First-principles data

r²SCAN predicts that Y4Rh3Ga in #25 has an ε1 at 633 nm of -4.4 and an imaginary part of the dielectric constant at a wavelength of 633 nm of 19.
r²SCAN gives NbNi6Al in #187 an ε1 at 633 nm of -0.60 and an imaginary part of the dielectric constant at a wavelength of 633 nm of 39.
r²SCAN gives Y2IrP in #38 an ε1 at 633 nm of 15 and an imaginary part of the dielectric constant at a wavelength of 633 nm of 16.
r²SCAN predicts that Y2ScAg in #44 has an ε1 at 633 nm of -0.12 and an imaginary part of the dielectric constant at a wavelength of 633 nm of 13.
r²SCAN gives ScHfZr in I4mm an ε1 at 633 nm of -2.9 and an imaginary part of the dielectric constant at a wavelength of 633 nm of 15.
r²SCAN gives Ag2Mg2F7 in #227 an ε1 at 633 nm of 1.9 and an imaginary part of the dielectric constant at a wavelength of 633 nm of 0.16.
r²SCAN predicts that Mg2PtAg in P4/mmm has an ε1 at 633 nm of -14 and an imaginary part of the dielectric constant at a wavelength of 633 nm of 9.4.
r²SCAN predicts that Hf3Ir5 in #65 has an ε1 at 633 nm of 7.7 and an imaginary part of the dielectric constant at a wavelength of 633 nm of 25.
r²SCAN predicts that LaAgCd in #187 has an ε1 at 633 nm of -13 and an imaginary part of the dielectric constant at a wavelength of 633 nm of 13.
r²SCAN gives Ca2Cu15Ag2 in R-3m an ε1 at 633 nm of -11 and an imaginary part of the dielectric constant at a wavelength of 633 nm of 8.0.
r²SCAN gives Ba3Zn4Sn4 in #71 an ε1 at 633 nm of 8.0 and an imaginary part of the dielectric constant at a wavelength of 633 nm of 22.
r²SCAN predicts that TiTcBe4 in #216 has an ε1 at 633 nm of 27 and an imaginary part of the dielectric constant at a wavelength of 633 nm of 33.